gaseous Pt(dmap), name: (1-dimethylamino-2-propoxo)platinum by ωB97M-V//ωB97X-D3(BJ) (remark: not checked against measurements) → adiabatic ionization potential 6.35 eV
gaseous dmap, name: 1-dimethylamino-2-propoxyl radical by r²SCAN-D4//ωB97X-D3(BJ) (remark: not checked against measurements) → AIE (cation rearranges) 4.63 eV
gaseous NbF4(NEtMe), name: (ethylmethylamido)tetrafluoroniobium by PBE0-D3(BJ)//ωB97X-D3(BJ) (remark: not checked against measurements; the ion is at best metastable) → adiabatic ionization potential 8.60 eV
gaseous YCpH, name: (cyclopentadienyl)hydridoyttrium by ωB97M-V//ωB97X-D3(BJ) (remark: not checked against measurements) → adiabatic ionization potential 5.33 eV
gaseous CrO2(OiPr)2, name: diisopropoxodioxochromium by r²SCAN-D4//ωB97X-D3(BJ) (remark: not checked against measurements; the double hybrid and the other functionals disagree; the ion is at best metastable) → adiabatic ionization potential 9.31 eV
gaseous SeH(NHtBu), name: (tert-butylamido)hydridoselenium by B2GP-PLYP-D3(BJ)//ωB97X-D3(BJ) (remark: not checked against measurements; the ion is at best metastable) → adiabatic ionization potential 7.65 eV
gaseous FeCp(NH2), name: amido(cyclopentadienyl)iron by CCSD(T)//ωB97X-D3(BJ) (remark: not checked against measurements; spin-contaminated; a structure keeps a stray imaginary mode) → adiabatic ionization potential 7.37 eV
gaseous GaCl2(NiPr2), name: dichloro(diisopropylamido)gallium by ωB97M-V//ωB97X-D3(BJ) (remark: not checked against measurements; the ion is at best metastable) → adiabatic ionization potential 7.87 eV
gaseous Se(NEt2)(OH), name: (diethylamido)(hydroxo)selenium by B2GP-PLYP-D3(BJ)//ωB97X-D3(BJ) (remark: not checked against measurements; the ion is at best metastable) → adiabatic ionization potential 7.53 eV
gaseous Hf(NMe2)2(OAc), name: (acetato)bis(dimethylamido)hafnium by ωB97M-V//ωB97X-D3(BJ) (remark: not checked against measurements) → adiabatic ionization potential 4.83 eV
gaseous Sb(OH)(OiPr), name: hydroxo(isopropoxo)antimony by ωB97M-V//ωB97X-D3(BJ) (remark: not checked against measurements) → adiabatic ionization potential 7.01 eV
gaseous SeCl(NEt2), name: chloro(diethylamido)selenium by ωB97M-V//ωB97X-D3(BJ) (remark: not checked against measurements; the ion is at best metastable) → adiabatic ionization potential 7.95 eV
gaseous WCl4(NMe3), name: tetrachloro(trimethylamine)tungsten by ωB97M-V//ωB97X-D3(BJ) (remark: not checked against measurements) → adiabatic ionization potential 7.57 eV
gaseous Zr(OMe)3(OMe2), name: (dimethyl ether)trimethoxozirconium by ωB97M-V//ωB97X-D3(BJ) (remark: not checked against measurements) → adiabatic ionization potential 4.22 eV
gaseous MoMe6, name: hexamethylmolybdenum by ωB97M-V//ωB97X-D3(BJ) (remark: not checked against measurements; unsure, as CCSD(T) disagrees) → ionization energy (adiabatic, cation in loosely held pieces) 5.35 eV
gaseous WCl4(OiPr)2, name: tetrachlorodiisopropoxotungsten by B2GP-PLYP-D3(BJ)//ωB97X-D3(BJ) (remark: not checked against measurements; the ion is at best metastable) → adiabatic ionization potential 9.11 eV